DFT results

InAlO3 (R32), R32 order with 12% unlike pairs by r2SCAN (remark: doubtful: it includes the strain energy of another functional's geometry) => energy difference ΔE with respect to the R32 arrangement having 75% dissimilar-atom pairs 8.339 meV per atom